## LaPt3Ge2 (space group P63/mmc, hexagonal)
r2SCAN meta-GGA results
lanthanum 5d density of states at the Fermi energy per eV per lanthanum atom: 0.69
lanthanum 4f density of states at the Fermi energy per eV per lanthanum atom: 0.075
platinum 5d density of states at the Fermi energy per eV per platinum atom: 0.31
germanium 4s density of states at the Fermi energy per eV per germanium atom: 0.039
germanium 4p density of states at the Fermi energy per eV per germanium atom: 0.34

## BaAuAs2 (space group Cmcm)
r2SCAN+rVV10 results
barium 5d density of states at the Fermi energy per eV per barium atom: 0.17
gold 5d density of states at the Fermi energy per eV per gold atom: 0.18
arsenic 4s density of states at the Fermi energy per eV per arsenic atom: 0.036
arsenic 4p density of states at the Fermi energy per eV per arsenic atom: 0.48